DFT results

Q: What does GGA-PBEsol give for rhombohedral Fe2CoNi2 (R-3m) (-0.75% isotropic strain within the (0001) plane)?
A: The cell volume per atom is 10.6 A^3/atom.